First-principles data

- transition state for conversion of HfI4 and CH3CH2OH into Hf(CH3CH2O)I3 and HI by homogeneous vapor-phase protonolysis, S = 0 pathway: ωB97X-D3(BJ) r(Hf–I) for the bond being broken 3.10 Å, Mayer bond order for the Hf-I bond being cleaved 0.40, r(H–O) for the bond being broken 1.50 Å, Mayer bond order for the H-O bond being cleaved 0.15, bond-forming Hf···O distance 1.98 Å, BO_Mayer(Hf–O) of the forming bond 0.90